Compound; Symmetry; Functional; V/N [Å³ per atom]
Mo₂WReP₄As₄; P1, triclinic; GGA-PBEsol; 16